Q: What does EV93 give for the (110) surface of VMn2Zn (P4/mmm) (4.1 Å film) (remark: doubtful)?
A: The work function φ is 4.1 eV.

Q: What does r2SCAN+D3(BJ) give for a freestanding sheet of tetragonal V3Te2 (I4/mmm) (number of layers: 2)?
A: The work function φ is 4.0 eV.

Task: estimate the DFT (r2SCAN) result for the (110) surface of VWPd4 (P4/mmm) (5.8 Å film).
Answer: work function φ 4.6 eV

Q: What does DFT (PBEsol) give for orthorhombic PdAg5 (1 0 0) (Cmmm) (film thickness 8.1 Å)?
A: The work function φ is 4.6 eV.